First-principles data

scalar-relativistic LDA run on isolated neutral Xe–Tl diatomic system, lowest electronic state found, relative to the separated-atom limit (remark: not checked against measurements) finished: interaction energy at a separation of 0.9 Å = 591.4 eV, interaction energy at a separation of 1 Å = 376.3 eV, interaction energy at a separation of 1.1 Å = 242.7 eV